{"formula": "PbGe", "sg": "Pmma", "xc": "optB88-vdW", "mean atomic volume [Å³/atom]": 33.4}